Calculated properties

crystal	space group	case	method	result
MnSeF	P3m1	-	hybrid DFT (HSE06)	largest spin moment on one atom 4.306 μB
M'-type LuTaO$_4$	-	-	SCAN	calculated band gap 4.5 eV
Ni$_6$TiSi$_3$Ge	#38	-	DFT (r2SCAN)	formation energy -0.5 eV per atom
Mn5Ge	Cmmm	(100) surface, 5.6 Å film	MACE-MPA-0 (machine-learned potential)	surface energy 2.3 J/m²